Computed values

Compound, Symmetry, Method, Remark, Result
CaCuMgVSe4, P1, DFT-r2SCAN, the magnetic order is undecided, maximum atomic magnetic moment μ_max 2.04 Bohr magnetons; magnetisation μ0M 0.05 T; Fermi-level spin polarization magnitude 23 %; FM stabilisation energy against the most favourable competing order -14 meV per magnetic atom
NiScSe, Immm, r2SCAN+rVV10, the magnetic order is undecided, maximum atomic magnetic moment μ_max 0.92 Bohr magnetons; magnetisation μ0M 0.05 T; Fermi-level spin polarization magnitude 48 %
ZnCo3S8, P63/mmc, DFT-r2SCAN, -, maximum atomic magnetic moment μ_max 1.13 Bohr magnetons; magnetisation μ0M 0.18 T; Fermi-level spin polarization magnitude 100 %; FM stabilisation energy against the most favourable competing order 22 meV per magnetic atom
CuFeScO4, P2/m, r2SCAN+U, -, maximum atomic magnetic moment μ_max 3.79 Bohr magnetons; magnetisation μ0M 0.00 T; FM stabilisation energy against the most favourable competing order -71 meV per magnetic atom